First-principles data

crystal & space group & method & result \\
\hline
SnGeO3 & R-3 & G0W0 with the Bethe-Salpeter equation (from r2SCAN) & lowest direct excitonic transition energy from G₀W₀ and the Bethe–Salpeter equation 4.17 eV; theoretical exciton binding energy included in the optical gap 0.51 eV \\
Rb2GeP2 & Ibam & G0W0 with the Bethe-Salpeter equation (from r2SCAN) & lowest direct excitonic transition energy from G₀W₀ and the Bethe–Salpeter equation 2.09 eV; theoretical exciton binding energy included in the optical gap 0.60 eV \\
Mg3ZnTe4 (magnesium zinc telluride) & P-43m & G0W0 with the Wannier-Mott model (from r2SCAN) & lowest direct excitonic transition energy from G₀W₀ and the Bethe–Salpeter equation 3.43 eV \\